Crystal & Space group & System & Functional & Remark & N(E) within ~0.4 eV of E$_F$ [states/eV per atom] \\
\hline
ScTeS$_2$ & P2$_1$/m, #11 & - & OFR2 & doubtful & 0.195 \\
ZrNi4P2 & P42/mnm & Hf substituting for Zr, 1 in 4 & PBEsol & doubtful: the average over energy may be far from the value at the Fermi level itself, and can even change the other way & 0.689 \\
Y4SiAs2Se & I-4m2 & Bi substituting for Se, 1 in 8 & BLYP & - & 0.252 \\
Fe$_4$AlSi$_3$ & P4/mmm, #123 & neutral vacancy on the silicon sublattice (site 2 of 3), 32-atom cell & HSE06 & - & 0.321 \\
NbS & P-3m1 & Ag substituting for Nb, 1 in 18 & r2SCAN & - & 0.542 \\
Mn5Si3-type Nb$_5$Si$_3$ & - & - & WC & - & 0.720 \\
Co$_2$HfSi$_2$ & I4/mmm, #139 & calcium-for-hafnium substitution, 1 in 5 & HISS & - & 0.242 \\
Ga$_2$B$_5$N$_6$As & Cm, #8 & cadmium-for-gallium substitution (3-fold site), 1 in 6 & PBEsol & - & 0.018 \\